formula  case  method  remark  activation energy Ea referenced to the adsorbed state [eV]  transition-state level, with the zero of energy at the separated reactants [eV]
methyl-functionalized amorphous SiO2 (model of SiOCH) with 2.8 Si-CH3/nm² and 1.4 OH/nm²  reaction O-H* + MoO2Br2 → O-MoOBr2(OH)*, A = 1.45 nm² per cell  r2SCAN+rVV10  this method missed its lab check on barriers; one patch of a glass that a learned potential made; the slab may have a lower form  1.07  0.37